Computed values

When antipolar orthorhombic (Pbca) HfO2 (clamped to the polar phase's (001) plane at +1% biaxial strain, in its own lowest orientation) is calculated with r²SCAN+rVV10, the effective CN of Hf is 6.9, the mean bond length at Hf sites is 2.141 angstrom, the effective CN of O is 3.5 and the mean bond length at O sites is 2.138 angstrom.
When the noncentrosymmetric orthorhombic Pca2₁ polymorph of Hf0.5Zr0.5O2 (film orientation (101), +1% biaxial strain, Hf16Zr16O64 simulation cell, one quasi-random structure) is calculated with r²SCAN+rVV10, the effective CN of Hf is 6.8, the mean bond length at Hf sites is 2.139 angstrom, the effective CN of Zr is 6.7, the mean bond length at Zr sites is 2.151 angstrom, the effective CN of O is 3.4 and the mean bond length at O sites is 2.144 angstrom.